First-principles data

## AgGa2Al5 [C2/m, #12]
HSE06 results
DOS near EF (about ±0.4 eV): 0.302 states/eV per atom

## Pt3B [P2221], C substituting for B, 1 in 8
HSE06 results
DOS near EF (about ±0.4 eV): 0.331 states/eV per atom

## MnSn2SbO8 [Cmmm, #65], neutral missing oxygen atom (v(O)) (next to 1 Mn, 1 Sb and 1 Sn), 24-atom cell
PBEsol+SOC results
DOS near EF (about ±0.4 eV): 0.091 states/eV per atom
total spin moment per cell: 7.997 μB
largest on-site spin moment: 3.564 μB
maximum absolute site-resolved orbital moment m_orb: 0.013 μB

## IrPt3Sb8 [R-3, #148], substitutional bismuth on the antimony site (Bi(Sb)) (next to 3 Pt and 1 Sb), 12.5% Bi
r²SCAN results
remark: doubtful
DOS near EF (about ±0.4 eV): 0.394 states/eV per atom

## VRuMo2O10 [P4, #75]
PBEsol results
DOS near EF (about ±0.4 eV): 0.229 states/eV per atom
near-EF spin polarization: 43.84 %
largest on-site spin moment: 0.436 μB

## SrCuP [P-6m2, #187], substitutional rubidium on the strontium site (Rb(Sr)), 1 in 8
HSE06 results
DOS near EF (about ±0.4 eV): 0.124 states/eV per atom

## Cr2B [I4/mcm]
r2SCAN+SOC results
DOS near EF (about ±0.4 eV): 0.744 states/eV per atom

## Hf3RhCu2Al3 [P31m, #157], substitutional silver on the rhodium site (Ag(Rh)), 1 in 6
r2SCAN+rVV10 results
DOS near EF (about ±0.4 eV): 0.519 states/eV per atom

## Ir5Ge7 [I4mm, #107], neutral iridium on the germanium site (Ir(Ge)) (site 3 of 3), 36-atom cell
r2SCAN+SOC results
DOS near EF (about ±0.4 eV): 0.369 states/eV per atom

## V2W3C2N3 [P3m1, #156]
HSE12 results
DOS near EF (about ±0.4 eV): 0.132 states/eV per atom

## Ti3Nb3Ir2 [Pmm2, #25]
PBEsol results
DOS near EF (about ±0.4 eV): 0.874 states/eV per atom

## Zr4Ti3N7 [P-1, #2]
PBEsol results
DOS near EF (about ±0.4 eV): 0.373 states/eV per atom

## RuCu3Al8 [Pm-3m]
HSE06 results
DOS near EF (about ±0.4 eV): 0.352 states/eV per atom

## Rh5AuIn4 [P4/mmm], Ag substituting for Rh (next to 8 In and 6 Rh), 1 in 20
PBEsol results
DOS near EF (about ±0.4 eV): 0.572 states/eV per atom

## Ti2NbRu6Al3 [C2/m, #12], neutral missing aluminum atom (v(Al)) (site 2 of 2), 24-atom cell
r²SCAN results
DOS near EF (about ±0.4 eV): 0.754 states/eV per atom

## NbNi2Al [P4/mmm], Au substituting for Ni, 5% Au
HSE06 results
DOS near EF (about ±0.4 eV): 0.494 states/eV per atom

## ScZr4N [P-1, #2], neutral missing zirconium atom (v(Zr)) (14-fold site), 36-atom cell
r²SCAN results
DOS near EF (about ±0.4 eV): 0.938 states/eV per atom

## W3MoGe2Si6 [C2/m, #12]
PBEsol results
DOS near EF (about ±0.4 eV): 0.157 states/eV per atom

## Ba8Rh3Ag [R-3m, #166], neutral missing barium atom (v(Ba)) (next to 1 Ag and 2 Rh), 24-atom cell
BEEF-vdW results
DOS near EF (about ±0.4 eV): 0.704 states/eV per atom

## ScCrO4 [I41/amd, #141], substitutional manganese on the chromium site (Mn(Cr)), 1 in 6
LDA results
DOS near EF (about ±0.4 eV): 0.409 states/eV per atom
near-EF spin polarization: 74.07 %
total spin moment per cell: 6.604 μB
largest on-site spin moment: 1.626 μB

## Ir7Ni [Fm-3m, #225], substitutional ruthenium on the iridium site (Ru(Ir)) (next to 12 Ir), 1 in 28
r²SCAN results
DOS near EF (about ±0.4 eV): 0.852 states/eV per atom
near-EF spin polarization: -10.09 %
total spin moment per cell: 11.24 μB
largest on-site spin moment: 1.152 μB

## PtPd3 [I4/mmm], neutral Pd vacancy (site 1 of 2), 32-atom cell
r²SCAN results
DOS near EF (about ±0.4 eV): 1.597 states/eV per atom

## Ni5Cu7 [P3m1, #156], substitutional manganese on the copper site (Mn(Cu)) (site 6 of 7), 14.3% Mn
PBEsol results
DOS near EF (about ±0.4 eV): 1.083 states/eV per atom
near-EF spin polarization: -28.70 %
total spin moment per cell: 4.058 μB
largest on-site spin moment: 1.776 μB

## Fe5GaGe2 [I4/mmm, #139], neutral missing iron atom (v(Fe)) (next to 8 Fe), 32-atom cell
PBEsol results
remark: doubtful
DOS near EF (about ±0.4 eV): 1.070 states/eV per atom
near-EF spin polarization: 10.09 %
total spin moment per cell: 0.886 μB
largest on-site spin moment: 2.338 μB